Computed values

- La-doped tetragonal HfO2 (P42/nmc) with 12.5% cation-site substitution, 3.12% of O sites vacant for charge compensation, and clustered dopants on neighbouring sites, σ = 0, Hf28La4O62 supercell: PBEsol (remark: the same calculation in r2SCAN+rVV10 missed its lab check; the polar phase is strongly distorted; the tetragonal cell is distorted, and is tetragonal only on average) energy above the polar orthorhombic phase (Pca2_1) -17.1 meV per formula unit
- reaction Ir(MeCp)(cod)* → Ir(cyclo[CCH2CH2CHCHCH2CH2CH])(MeCp)* + H* on Ir(111) precovered with 3.7 N per nm², 1.61 nm² cell, cod: 1,5-cyclooctadiene: RPBE//rev-vdW-DF2 (remark: this method puts whole depositions too far uphill; an adsorbate's ring lies on the surface, and has nearly left its metal) reaction energy at infinite separation of the adsorbed species 0.03 eV
- amorphous HfO2 film on amorphous SiO2, O atom (bonded to 1 H at 0.97 Å and 3 Hf at 2.18 to 2.33 Å; bonded to the added H; 3.2 Å into the amorphous HfO2 from the interface) at interstitial H (charge +1; 4.0 Å into the amorphous HfO2 from the interface) in a stack: r2SCAN ΔSCF on HSE06 geometries (remark: atoms' shifts narrowly missed their lab check; one small model of the interface; includes a wider rearrangement of the stack) change in the same atom's O 1s binding energy on introducing the defect 2.32 eV
- amorphous In-Ga-Zn oxide (In:Ga:Zn = 5:1:6), In atom (bonded to 6 O; 3.46 Å from the defect) at interstitial H (charge -1; as H on metal; nearest metals Zn at 1.6 Å, In at 2.6 Å, Zn at 2.7 Å, Ga at 3.1 Å and Zn at 3.1 Å): r²SCAN (remark: not checked against measurements; a learned potential made the glass; usually not the lowest form at this charge; includes a lasting rearrangement of the glass; without the cell's charged background, about 0.2 eV higher per unit of positive charge; with the core hole its sign may differ) initial-state ΔBE(In 1s) vs. the In mean in the defect-free film -0.12 eV, In 1s BE shift (initial state only, same atom, defective minus pristine) -0.02 eV
- 4H-SiC (space group P63mc), P on Si's site next to interstitial O, 4H polytype, charge -1, Cs symmetry, local vibrational mode: the 3rd highest of 5, in a phonon gap: PBEsol at r2SCAN's lattice (remark: its lab check passed, but had no case like this) harmonic wavenumber ν̃ 653 cm⁻¹
- orthorhombic Si2CN4 (silicon carbodiimide nitride) (space group No. 41), Mo dopant on a Si site, atoms exchanged with reservoirs of the pure elements: HSE06 (remark: a hybrid suits this metal reservoir poorly; not checked against measurements) formation energy at the VBM for charge state -2 12.72 eV, formation energy at the VBM for charge state -3 18.39 eV
- zinc-blende gallium antimonide (space group No. 216), Au interstitial: G₀W₀@r2SCAN + r2SCAN+rVV10 relaxation energies (remark: an unsure finite-size correction; a lower state may be missing; spin-orbit coupling matters here, and is left out; less sure for a partly filled d or f shell; not converged with the cell's size; not checked against measurements) ε(0/+1) − E_v 0.91 eV
- (10-10) surface of β-Si3N4 terminated by NH2 (4.5 nm⁻²) and NH (4.5 nm⁻²), etch step (*N)3Si(NH2) + HCl(g) → (*N)2SiCl(NH2) + *NH (HCl breaking the Si-N back bond), supercell cross-section 1.32 nm²: HSE06-D3(BJ)//r2SCAN+rVV10 with a ωB97M-V cluster correction (remark: r2SCAN+rVV10 missed its lab check on barriers; a higher saddle may lie on the way; a proton is already shared or passed in the adsorbed state; the saddle covers only a later part of the step) activation energy E_a with respect to the adsorbed reactant state 2.29 eV
- cubic CaF2 (calcium fluoride) (space group No. 225), Y dopant on a Ca site, spin state with total moment 1 μB for defect charge 0 and 0 μB for defect charge -1, metastable form of the defect at charge -1: DD-r2SCAN (remark: one charge is never the lowest (negative U); from an extrapolated curve; such barriers missed their lab check, and real ones can be far lower) nonradiative electron capture barrier in the Marcus approximation, charge state 0 before capture 0.14 eV
- TiSi2O6 (amorphous), one CH4 molecule, at one cell's bottleneck, in a ring of 1 Ti, 5 Si and 6 O atoms, centred 1.81 Å from the nearest atom of the undisturbed glass, closest contact H to O 2.07 Å: transition-state theory on r2SCAN+rVV10 (remark: not checked against measurements; a learned potential made the glass; uncertain by an order of magnitude or more; a real film may be far more permeable) log10(P in mol/m/s/Pa) for the given cell, dilute-gas regime, 25 °C -49.2, log10(P in mol/m/s/Pa) for the given cell, dilute-gas regime, 200 °C -36.8, log10(P in mol/m/s/Pa) for the given cell, dilute-gas regime, 400 °C -30.5, log10(P in mol/m/s/Pa) for the given cell, dilute-gas regime, 900 °C -24.1
- ZnTe (space group F-43m) doped with 5.6×10²⁰ cm⁻³ Br occupying 3.12% of the Te sublattice, periodic dopant array, charge state q = 0, cell fixed to the undoped r2SCAN+rVV10 lattice, no SOC: r²SCAN (remark: not checked against measurements) shift of the valence band maximum on doping, referenced to the host atomic cores -0.069 eV, unfolded spectral weight of the valence band maximum 97 %, Br share of the VB edge 0.6 %, change in CBM energy due to doping, with the host atom cores as reference -0.209 eV, conduction-band-edge spectral weight after doping 75 %, Br-projected weight of the conduction-band edge 3.1 %
- product complex for the gas-phase protonolysis reaction Rh(CH3O)2F4 + CH3OH → Rh(CH3O)3F3 + HF, total spin 3/2: PW6B95-D3(BJ)//ωB97X-D3(BJ) (remark: not checked against measurements) enthalpy minus the summed enthalpies of the isolated reactants, all at 298 K -100.2 kJ/mol